DFT results

| Compound | System | Functional | Remark | Bader charge of that N [e] |
|---|---|---|---|---|
| N occupying the oxygen site in amorphous 3:1:1 In-Ga-Zn oxide | charge 0, with N bonded to Zn at 1.99 Å, Zn at 2.00 Å, In at 2.14 Å, In at 2.29 Å | r²SCAN | a learned potential made the glass | -1.24 |
| N occupying the oxygen site in amorphous 2:2:1 In-Ga-Zn oxide | charge 0, bonds r(Ga–N) = 1.90 Å and 1.95 Å, r(In–N) = 2.17 Å | r²SCAN | a learned potential made the glass | -1.16 |
| N occupying the oxygen site in amorphous 1:1:2 In-Ga-Zn oxide | charge 0, with N bonded to Zn at 1.95 Å, Zn at 1.95 Å, In at 2.20 Å, Zn at 2.38 Å | r²SCAN | a learned potential made the glass | -1.15 |
| substitutional nitrogen impurity (N_O) in low-density (5.53 g cm⁻³) amorphous InGaZnO4 | charge 0, with N bonded to Ga at 1.92 Å, Zn at 1.96 Å, In at 2.13 Å | r²SCAN | a learned potential made the glass | -1.13 |
| N on O's site in amorphous In-Ga-Zn oxide (In:Ga:Zn = 5:1:3) | charge 0, with N bonded to Zn at 1.92 Å, Zn at 1.95 Å, In at 2.15 Å, In at 2.18 Å | r²SCAN | a learned potential made the glass | -1.33 |
| N occupying the oxygen site in amorphous 3:2:1 In-Ga-Zn oxide | charge 0, with N bonded to Ga at 1.86 Å, Zn at 1.87 Å, In at 2.16 Å | r²SCAN | a learned potential made the glass | -1.15 |